Computed values

At the r2SCAN meta-GGA level, CsCaCl₃ in #194 shows a net magnetic moment μ of 0.00 μB per atom.
According to r²SCAN+rVV10, Tl2Cd3Te4 in P-3m1 has a net magnetic moment μ of 0.00 μB per atom.
According to r2SCAN meta-GGA, LaIr₃ in #166 has a net magnetic moment μ of 0.00 μB per atom.
At the r²SCAN+U level, TlFeMoF6 in I-4m2 shows a net magnetic moment μ of 0.00 μB per atom.